Calculated properties

Task: estimate the DFT-PBEsol result for ZrSi5C2Ge4 [No. 6].
Answer: E_f 0.08 eV/atom